First-principles data

When the scandium niobium oxide Sc5Nb2O12 (No. 12) is calculated with DFT (r2SCAN), the N(E) within ~0.4 eV of EF is 0.063 states/eV per atom.
We ran DFT (PBEsol) on CsRbH2I4 (I422) and found that its ΔEf is -0.95 eV/atom.
We ran hybrid DFT (HSE06) on BaZn2Ge2 (Fmmm) (remark: doubtful: it includes the strain energy of another functional's geometry) and found that its ΔEf is -0.42 eV/atom.
We ran BEEF-vdW on Ca4BiTe2Br (I4/mmm) (remark: doubtful) and found that its hole conductivity effective mass (directional harmonic mean) is 0.489 m_0.
We ran DFT (r2SCAN) on Ti6SeO5 (No. 189) (remark: without LO-TO splitting) and found that its ω_max(Γ) is 485 cm^-1.
We ran DFT (PBEsol) on beta-molybdenum digermanide (No. 139) (+0.8% uniaxial strain along [001]) (remark: without LO-TO splitting) and found that its ω_max(Γ) is 262 cm^-1.
When HfPb2GeO8 (No. 35) is calculated with DFT-LDA (remark: doubtful: the gap is so narrow that the bands may be inverted), the hole conductivity effective mass (directional harmonic mean) is 1.746 m_0.
We ran HSE06+BSE on ScInN2 (P-4m2) (-0.75% uniaxial strain along [001]) and found that its refractive index n at 589 nm with electron-hole interaction is 2.804.
We ran RPA@r2SCAN on MgIn2GeO6 (No. 146) and found that its ΔEf is -2.10 eV/atom.
We ran DFT (r2SCAN) on InGa2AlSb4 (R3m) and found that its lowest zone-center optical phonon frequency (negative if imaginary) is 33.76 cm^-1, its lattice thermal conductivity (κxx + κyy + κzz)/3 at room temperature is 15.43 W m-1 K-1, its κph(300 K) perpendicular to the c axis is 17.60 W m-1 K-1 and its lattice thermal conductivity (κxx + κyy + κzz)/3 at room temperature with one isotope per element is 15.67 W m-1 K-1.
We ran SG4 on the cesium aluminum telluride CsAlTe2 (No. 140) and found that its V/N is 35.6 Å³/atom.
We ran DFT (r2SCAN) on the calcium gold phosphide CaAu2P (No. 8) and found that its ΔEf is -0.68 eV/atom.
We ran PET-OMAD-S (machine-learned potential) on the magnesium beryllium selenide MgBeSe2 (No. 115) and found that its modulus of rigidity (Hill average) is 25.25 GPa, its Young's modulus E in the Hill approximation is 66.20 GPa, its frequency of the highest optical mode at Γ in the computed cell is 507.4 cm^-1, its VRH Poisson's ratio is 0.311, its polycrystalline longitudinal sound velocity is 4.953 km/s and its speed of sound (shear waves, polycrystal) is 2.594 km/s.
In experiments on LaAl3 (P63/mmc), a = 6.667, c = 4.616 Å (Ni3Sn type, X-ray powder diffraction) and the density is 4.12 g/cm³ (X-ray density). We ran DFT (r2SCAN) on Ni3Sn-type lanthanum trialuminide (No. 194) and found that its a is 6.720 Å, its cell length c is 4.595 Å, its crystal density is 4.063 g/cc, its ⟨dNN⟩ is 2.865 Å and its min. NN distance for Al is 2.736 Å.
We ran DFT (r2SCAN) on the copper cadmium gallium selenide CuCd2GaSe4 (No. 121) (remark: without LO-TO splitting) and found that its ω_max(Γ) is 229 cm^-1.
We ran DFT (PBEsol) on In3PAsSb (P3m1) and found that its lowest zone-center optical phonon frequency (negative if imaginary) is 24.86 cm^-1.
We ran DD-r2SCANH on ordered Zn0.25Cd0.75S0.25Se0.5Te0.25 (No. 8) and found that its computed energy band gap is 1.69 eV.
When Ga5N4As (No. 44) is calculated with DFT-LDA (remark: doubtful: it includes the strain energy of another functional's geometry), the ΔEf is -0.53 eV/atom.
We ran hybrid DFT (HSE06) on the Ti-Pd-Al compound TiPdAl (No. 194) and found that its bulk modulus B0 is 149 GPa.
When BaZnO2 (P3121) (-2% uniaxial strain along [1-100]) is calculated with hybrid DFT (HSE06) (remark: without LO-TO splitting), the ω_max(Γ) is 639 cm^-1.
We ran DFT (r2SCAN) on the Mo-Cu-Al compound MoCu3Al2 (No. 123) and found that its N(E) within ~0.2 eV of EF is 0.175 states/eV per atom.
We ran DFT (PBEsol) on the potassium calcium arsenide KCaAs (No. 129) and found that its V/N is 32.4 Å³/atom.
We ran DFT (r2SCAN) on AgCu2Br4 (I-4) (on the lattice of AgCu2I4) and found that its lowest zone-center optical phonon frequency (negative if imaginary) is 36.93 cm^-1.
We ran DFT (PBEsol) on HAlSe2 (No. 8) and found that its V/N is 19.4 Å³/atom.
When ReMoS3Te (No. 156) (at 1.5 GPa) is calculated with r2SCAN+D3(BJ), the N(E) within ~0.2 eV of EF is 0.378 states/eV per atom.
When TiSTe (No. 187) (on the lattice of MoSTe) is calculated with r2SCAN+rVV10 (remark: doubtful), the spin polarisation near the Fermi level is 52.79 % and the maximum site-projected spin moment is 0.757 Bohr magnetons.
When Al2C3N6 (No. 167) is calculated with DFT (PBEsol), the elastic stiffness constant C13 is 47.57 GPa, the elastic stiffness constant C33 is 547.2 GPa, the elastic stiffness constant C44 is 30.21 GPa, the VRH Poisson's ratio is 0.279, the polycrystalline longitudinal sound velocity is 8.520 km/s and the speed of sound (shear waves, polycrystal) is 4.718 km/s.
When pyrite-type silica (at 1.5 GPa) is calculated with hybrid DFT (HSE06), the lowest zone-center optical phonon frequency (negative if imaginary) is 345.2 cm^-1.
When Sc2CS (No. 160) (-1% biaxial strain in the (0001) plane) is calculated with DFT (PBEsol), the V/N is 14.7 Å³/atom.
When the Pd-Au-In compound PdAu2In (No. 123) is calculated with DFT (r2SCAN) (remark: without LO-TO splitting), the ω_max(Γ) is 157 cm^-1.
When the zirconium vanadium boride Zr2VB4 (No. 71) (on the lattice of Ta2VB4) is calculated with PET-OMAD-S (machine-learned potential) (remark: without LO-TO splitting), the ω_max(Γ) is 1051 cm^-1.
When HfTaNbC3 (P3m1) is calculated with DFT (PBEsol), the N(E) within ~0.2 eV of EF is 0.291 states/eV per atom, the modulus of rigidity (Hill average) is 218.8 GPa, the Young's modulus E in the Hill approximation is 529.2 GPa, the elastic stiffness constant C11 is 580.1 GPa, the elastic stiffness constant C12 is 141.4 GPa and the elastic stiffness constant C13 is 184.9 GPa.